PET-MAD-S 1.6 (machine-learned potential) gives the (010) face of Ga2TiF8 (C2/m, No. 12) (t_film = 6.9 Å) a surface energy of 0.25 J/m².
HSE06 gives the (110) face of Zn5Sc4Sr (P4/mmm, No. 123) (t_film = 7.2 Å) a density of states within about 0.2 eV of the Fermi level of 0.605 states/eV per atom.
r²SCAN predicts that a sheet of NbS2 (R3m) (2 layers) has a work function of 5.45 eV.
GGA-PBEsol gives Ga2Ti6C (Fm-3m, No. 225) (remark: doubtful: the average over energy may be far from the value at the Fermi level itself, and can even change the other way) a spin polarisation near the Fermi level of -3.01 %.
PET-OMat-S (machine-learned potential) predicts that a tantalum-for-hafnium substitution in HfCrAs2 (P-3m1, No. 164) (on 1 of 8 sublattice sites) has a substitution energy of 1.32 eV.
r²SCAN gives the (11-20) surface of WTiSi2C4 (P3m1) (6.3 Å film) a mean distance to the nearest neighbour of 1.874 Å, a distance between the film's outermost nuclei of 4.968 Å and a shortest distance between two atoms of 1.770 Å.
PET-OMat-S (machine-learned potential) gives CuGaGe3 (P3121) a shear modulus (Hill average) of 21.65 GPa, a Young's modulus (Hill average) of 57.87 GPa, an elastic constant C11 of 87.01 GPa, an elastic constant C12 of 44.80 GPa, an elastic constant C13 of 42.88 GPa and an elastic constant C33 of 96.43 GPa.
HSE06 predicts that a sulfur-for-selenium substitution (next to 1 Ga and 3 Zn) in GaZn2AgSe4 (Pm, No. 6) (on 1 of 16 sublattice sites) has a substitution energy of 0.02 eV.